Simulation summary

At the r2SCAN+rVV10 with PBEsol's Born charges and ε∞ level, Y/Mo co-substituted anatase TiO2 with 2 Y and 1 Mo on the Ti sublattice per 16 f.u. (most stable ordering identified (P1), optimized at zero stress, undistorted anatase axes labeled so that a ≤ b, single-domain state at 0 K and fixed strain) (remark: this method missed its lab check; the cell is polar, so this may be a frozen ferroelectric's response) shows an effective dielectric constant along the b axis over a ±1 MV/cm field range of 47.0, an induced polarization ΔPb at 1 MV/cm (E ∥ b, polarity with the weaker response) of 3.97 μC/cm2, a Wst (1 MV/cm, E ∥ b, stiffer sense) of 1.97 J/cm³, an induced polarization ΔP at E = 1 MV/cm in the more polarizable sense of b of 4.18 μC/cm2 and a stored energy density U under an electric field of 1 MV/cm in the more polarizable sense along b of 2.12 J/cm³.
At the PBEsol level, perovskite SrZrO3 with 1 Ga for Zr and 1 Ta for Zr in 8 formula units (lowest arrangement found, stress-free, space group P-1, pseudocubic axes a ≤ b ≤ c, single domain at 0 K and fixed strain) (remark: not checked against measurements) shows a large-signal permittivity along c over ±1 MV/cm of 44.4, a Pc(Ec = 1 MV/cm) − Pc(0) for a field along c of 3.84 μC/cm2 and an energy storage density at 1 MV/cm along c of 1.91 J/cm³.